Computed values

Compound & Space group & Method & Remark & DOS within ~0.2 eV of E$_{F}$ [states/eV per atom] \\
\hline
tetragonal Ca$_{2}$Pd$_{3}$AgIn$_{4}$ & P-4m2, #115 & r²SCAN & doubtful & 0.456 \\